SrCaGa3 (Cmcm) by DFT (r2SCAN) -> reflectivity at 450 nm 40 %, reflectivity at 550 nm 51 %, reflectivity at 633 nm 53 %, reflectivity at 650 nm 52 %
intermetallic Li₂BaIn₂Sn₂ (R3̄m) by DFT (r2SCAN) -> reflectivity at 450 nm 55 %, reflectivity at 550 nm 51 %, reflectivity at 633 nm 55 %, reflectivity at 650 nm 55 %
DyCr2Si2 (I4/mmm) by DFT (r2SCAN) -> reflectivity at 450 nm 41 %, reflectivity at 550 nm 51 %, reflectivity at 633 nm 54 %, reflectivity at 650 nm 52 %
ErGa6 (P4/nbm) by DFT (r2SCAN) -> reflectivity at 450 nm 67 %, reflectivity at 550 nm 64 %, reflectivity at 633 nm 67 %, reflectivity at 650 nm 67 %
LaOs4B4 (P42/n) by DFT (r2SCAN) -> reflectivity at 450 nm 47 %, reflectivity at 550 nm 49 %, reflectivity at 633 nm 48 %, reflectivity at 650 nm 48 %
intermetallic Zr₂Cu₅Zn₅ (Pmmm) by DFT (r2SCAN) -> reflectivity at 450 nm 45 %, reflectivity at 550 nm 54 %, reflectivity at 633 nm 64 %, reflectivity at 650 nm 65 %
intermetallic BaMgAgZn₂ (Imm2) by DFT (r2SCAN) -> reflectivity at 450 nm 63 %, reflectivity at 550 nm 57 %, reflectivity at 633 nm 74 %, reflectivity at 650 nm 75 %
terbium rhenium carbide (Tb₂ReC₂) (Pnma) by DFT (r2SCAN) -> reflectivity at 450 nm 43 %, reflectivity at 550 nm 41 %, reflectivity at 633 nm 42 %, reflectivity at 650 nm 43 %
intermetallic HfTaAl₂ (P4/mmm) by DFT (r2SCAN) -> reflectivity at 450 nm 44 %, reflectivity at 550 nm 53 %, reflectivity at 633 nm 57 %, reflectivity at 650 nm 58 %
intermetallic Ta₈Tc (I4/mmm) by DFT (r2SCAN) -> reflectivity at 450 nm 52 %, reflectivity at 550 nm 49 %, reflectivity at 633 nm 48 %, reflectivity at 650 nm 49 %
intermetallic Co₂Ir (Cmcm) by DFT (r2SCAN) -> reflectivity at 450 nm 68 %, reflectivity at 550 nm 68 %, reflectivity at 633 nm 67 %, reflectivity at 650 nm 67 %
hafnium zirconium iridium nitride (Hf₂ZrIrN) (Cmcm) by DFT (r2SCAN) -> reflectivity at 450 nm 45 %, reflectivity at 550 nm 50 %, reflectivity at 633 nm 53 %, reflectivity at 650 nm 54 %